r²SCAN run on orthorhombic Pd3Nb2Se8 (Pbam, no. 55), for T = 600 K finished: lattice thermal conductivity (a) = 1.3 W/(m K), lattice thermal conductivity (b) = 1.0 W/(m K), lattice thermal conductivity (c) = 9.6 W/(m K)
r2SCAN+rVV10 run on rhombohedral AlAsO3 (R-3, no. 148), for T = 600 K finished: lattice thermal conductivity = 15 W/(m K), isotopically pure lattice thermal conductivity = 15 W/(m K), lattice thermal conductivity in 100 nm grains = 8.9 W/(m K), lattice thermal diffusivity = 5.0 mm²/s, isochoric heat capacity = 3.02 MJ/(m³ K), heat capacity weighted anharmonic linewidth percent of frequency = 2.2